Simulation summary

crystal; case; method; remark; result
the reaction Mo((CH3)3CN)2Cl2* → Mo((CH3)3CN)Cl2* + (CH3)3CN* on Mo(110) precovered with 2.3 (CH3)3CN per nm²; 1.75 nm² cell; RPBE//rev-vdW-DF2; the barrier may be too high, as the path starts above the reactants' lowest state; "energy of the transition state relative to the gas-phase reactant 3.69 eV; energy of the transition state less that on the clean surface, both relative to the gas 5.26 eV"
reaction Rh(Me-amd)(CO)2* → Rh(Me-amd)(CO)* + CO* on Rh(111) precovered with 10.2 O per nm²; 1.57 nm² cell, Me-amd: N,N'-dimethylacetamidinate; RPBE//rev-vdW-DF2; the top lies below the separated reactants or products; "energy of the transition state relative to the gas-phase reactant 0.68 eV; energy of the transition state less that on the clean surface, both relative to the gas 1.26 eV"
Si2H6* → SiH3SiH2* + H* on Ir(111) with 2.5 nm⁻² of preadsorbed N,N'-dimethylacetamidinate; 1.61 nm² cell, Me-amd: N,N'-dimethylacetamidinate; optB88-vdW//rev-vdW-DF2; "the same calculation in rev-vdW-DF2 missed its lab check on clean surfaces' barriers; the saddle is mainly another motion than the bond's breaking; further bonds break past the saddle"; energy of the transition state relative to the gas-phase reactant -0.26 eV
SiH3N(CH3)2* → N(CH3)2* + SiH3* on Si-terminated TaSi2(10-12) with 7.9 CH3O nm⁻² preadsorbed; slab cell with a surface area of 1.53 nm²; r2SCAN+rVV10//rev-vdW-DF2; "the same calculation in rev-vdW-DF2 missed its lab check on clean surfaces' barriers; the layer has a lower arrangement that the search missed; the surface itself rearranges; counts from the reactant's rearranged layer; the top may be too high, as its layer is in a higher form than the reactant's; the search may have missed a lower arrangement of the layer; may include a further rebuilding of the surface; only an estimate, as no saddle converged"; energy of the transition state relative to the gas-phase reactant 0.73 eV
reaction N2H4* → NH2NH* + H* on Ru(0001) precovered with 1.3 DMPD per nm²; 1.59 nm² cell, dmpd: 2,4-dimethylpentadienyl; rev-vdW-DF2; "this method missed its lab check on clean surfaces' barriers; any barrier to entering the layer is left out"; energy of the transition state relative to the gas-phase reactant -0.61 eV
MoO2Br2(ads) → MoOBr2(ads) + O(ads) on Mo3Si(110) (Si termination, Mo precoverage 17.7 nm⁻²); slab cell with a surface area of 1.35 nm²; RPBE//rev-vdW-DF2; the barrier may be too high, as the path starts above the reactants' lowest state; energy of the transition state relative to the gas-phase reactant -5.12 eV
reaction NiCp(NO)* → Ni(NO)* + (Cp)* on Si-terminated NiSi2(111) precovered with 5.2 I per nm²; slab cell with a surface area of 1.15 nm²; RPBE//rev-vdW-DF2; -; energy of the transition state relative to the gas-phase reactant 2.06 eV